Computed values

formula  system  functional  remark  result
2×1-reconstructed clean Si(001)  reaction BH3(g) → BH2* + H* (dissociative adsorption) at the two atoms of one dimer (bare Si and bare Si), 2.36 nm² surface cell  r2SCAN+rVV10  -  ZPE correction to the activation barrier, relative to the adsorbed state -0.05 eV; zero-point energy correction to the transition-state energy relative to the separated reactants 0.06 eV; ZPE contribution to the adsorption energy of the precursor state before reaction 0.10 eV; ΔZPE of reaction (separated reactants → product) 0.07 eV
α-cristobalite SiO2(101) surface with a single-silanol density of 4.9 nm⁻²  reaction O-SiH2(NEt2)* + O → O-SiH(NEt2)* + OH (hydrogen abstraction by a radical; following O-H* + SiH2(NEt2)2 → O-SiH2(NEt2)* + HNEt2; the grafted Si is bonded to one O of the surface), 1.63 nm² surface cell  r2SCAN+rVV10  the saddle may be that of another motion  ZPE correction to the activation barrier, relative to the adsorbed state -0.01 eV; zero-point energy correction to the transition-state energy relative to the separated reactants 0.00 eV